Computed values

wurtzite Zn0.67Mg0.33O with Sc on 4.17% of the cation sites and compensating vacancies on 2.08% of the cation sites (stress-free, one quasi-random Zn29Mg16Sc2O48 cell, uniform polarization reversal through the layered hexagonal structure) was studied in DFT-PBEsol, where its spontaneous polarization (half the charge switched along c) equals 75.8 μC/cm².